We ran r²SCAN on HfPt12Pb3 [P4/mmm] and found that its volume is 16.9 Å³/atom.
We ran r²SCAN on orthorhombic Ga2MgSiN4 [Pmn2_1] and found that its volume is 11.0 Å³/atom.
When CuGePS [Pmn21] is calculated with r²SCAN, the volume is 18.7 Å³/atom.
When rhombohedral Ga2Cd2S5 [R3m] is calculated with r2SCAN+rVV10, the volume is 21.7 Å³/atom.
We ran PBEsol on tetragonal BiZrY [I4/mmm] and found that its volume is 25.5 Å³/atom.
When triclinic TcTi7Zn8N16 [P1] is calculated with r²SCAN, the volume is 12.0 Å³/atom.
We ran r2SCAN+rVV10 on cubic InTlCs2I6 [Fm-3m] and found that its volume is 46.4 Å³/atom.
When Sc2PtSi3 [Fmmm] is calculated with r²SCAN, the volume is 17.4 Å³/atom.